DFT results

tetragonal LaTiO2S in No. 123; rSCAN (remark: doubtful: it includes the strain energy of another functional's geometry); formation energy: -2.78 eV/atom
cubic NbC (niobium carbide) in No. 225, constrained to the ZrC lattice; r2SCAN meta-GGA (remark: without LO-TO splitting); highest zone-center phonon frequency: 340 cm-1; vs observed: unstrained NbC (Fm-3m): zone-centre TO phonon 17 THz, or 567 cm⁻¹ (zone-centre optical mode, TO and LO not distinguished)
Co2P in Fm-3m, +1.5% biaxial strain in the (001) plane; PET-OMat-S (machine-learned potential); lowest optical phonon at the zone centre (negative if imaginary): 270.2 cm⁻¹
monoclinic Ti-Mo-Nb-Ru compound TiMoNb3Ru5 in No. 6, uniaxial strain ∥ [100]: +3%, transverse dimensions constant; r2SCAN meta-GGA; density of states within about 0.2 eV of the Fermi level: 0.682 states/eV per atom
GeBi2Sb2Te7 in P3m1, -2.4% biaxial strain in the (0001) plane, other dimensions held; PBE0@PBE (remark: doubtful: the step to a band edge, which was taken from another method's bands, may not hold here); calculated band gap: 0.86 eV
trigonal HfWTaC3 (hafnium tungsten tantalum carbide) in No. 156; PET-OMAD-S (machine-learned potential); volume: 11.1 Å³/atom
CuAu-ordered In0.5Ga0.5Sb; DFT-LDA (remark: doubtful); elastic constant C13: 38.43 GPa; elastic constant C33: 76.18 GPa; elastic constant C44: 32.68 GPa
tetragonal HfZrNbN3 (hafnium zirconium niobium nitride) in No. 107, (001) biaxial strain, ε = +0.8%; GGA-PBEsol; density of states within about 0.2 eV of the Fermi level: 0.364 states/eV per atom; energy relative to the unstrained cell: 2.990 meV/atom; mean in-plane stress, positive in tension: 5.500 GPa
ZrTiN2 in P4/mmm, at 6 GPa; GGA-PBE; volume: 10.8 Å³/atom
orthorhombic InAl2N2As in No. 44; GGA-PBEsol; volume: 15.2 Å³/atom
EuMg2Bi2 in P-3m1, +2.4% biaxial strain in the (0001) plane, other dimensions held; MACE-MPA-0 (machine-learned potential); energy relative to the unstrained cell: 9.503 meV/atom; mean in-plane stress, positive in tension: 1.881 GPa
trigonal PbSi3Ge4 in No. 156; GGA-PBE (remark: doubtful: it includes the strain energy of another functional's geometry); formation energy: 0.19 eV/atom